Computed values

Si(001) surface with a 2×1 surface unit cell and Br termination, neutral Al atom on Si's site, in-plane supercell area 2.36 nm²
functional: r²SCAN+rVV10
mean Al-host bond distance (Al in the 6th atomic layer): 2.42 Å
mean bond length of Al to its host neighbors in the ninth layer: 2.42 Å
mean Al–host bond length in the top atomic layer, without that site's Br: 2.42 Å